Calculated properties

compound & space group & system & functional & remark & result \\
\hline
HfZrO$_{4}$ & Cmmm, #65 & substitutional strontium on the hafnium site (Sr$_\text{Hf}$) & r2SCAN meta-GGA & - & unpaired electrons (charge -1) 1; unpaired electrons (charge -2) 0.0 \\
Ge$_{4}$SeS$_{3}$ & P$\bar{1}$, #2 & interstitial palladium atom (Pd$_\text{i}$), chemically ordered alloy & r²SCAN+rVV10 & the spin is unsure; a lower state may be missing & unpaired electrons (charge +2) 0.0; unpaired electrons (charge +1) 1; unpaired electrons (charge 0) 0.0; local moment on the Pd atom (charge +1, in its PAW sphere) 0.20 μB \\
Zn$_{4}$SeS$_{3}$ & P$\bar{4}$3m, #215 & substitutional niobium on the zinc site (Nb$_\text{Zn}$), chemically ordered alloy & r2SCAN meta-GGA & the spin is unsure & unpaired electrons (charge +3) 0.0; unpaired electrons (charge +2) 1; unpaired electrons (charge +1) 2; unpaired electrons (charge 0) 3; local moment on the Nb atom (charge +2, in its PAW sphere) 0.74 μB; local moment on the Nb atom (charge +1, in its PAW sphere) 1.43 μB \\
ceria (CeO$_{2}$) & - & substitutional chromium on the cerium site (Cr$_\text{Ce}$) & r2SCAN meta-GGA & - & unpaired electrons (charge +2) 0.0; unpaired electrons (charge 0) 2; local moment on the Cr atom (charge 0, in its PAW sphere) 1.77 μB \\
MgZn3Se4 & P-43m & interstitial Ta, an ordered alloy & r2SCAN meta-GGA & the spin is unsure; a lower state may be missing & unpaired electrons (charge +5) 0.0; unpaired electrons (charge +4) 1; unpaired electrons (charge +3) 2; unpaired electrons (charge +2) 3; unpaired electrons (charge +1) 2; unpaired electrons (charge -1) 0.0 \\
α-AlF$_{3}$ & R$\bar{3}$c, #167 & interstitial manganese atom (Mn$_\text{i}$) & r2SCAN meta-GGA & a lower state may be missing; the guest may have taken a host atom's site & unpaired electrons (charge +4) 3; unpaired electrons (charge +3) 4; unpaired electrons (charge -1) 4; local moment on the Mn atom (charge +4, in its PAW sphere) 2.82 μB; local moment on the Mn atom (charge +3, in its PAW sphere) 3.73 μB; local moment on the Mn atom (charge -1, in its PAW sphere) 3.76 μB \\
Pb$_{2}$ZrTiO$_{6}$ & R3m, #160 & substitutional niobium on the lead site (Nb$_\text{Pb}$), at the 3a Wyckoff position with 9 O nearest neighbours, average distance 2.77 Å & r2SCAN meta-GGA & a lower state may be missing; the spin is unsure & unpaired electrons (charge +3) 0.0; unpaired electrons (charge +2) 1; unpaired electrons (charge +1) 2; unpaired electrons (charge 0) 1; local moment on the Nb atom (charge +2, in its PAW sphere) 0.71 μB; local moment on the Nb atom (charge +1, in its PAW sphere) 1.15 μB \\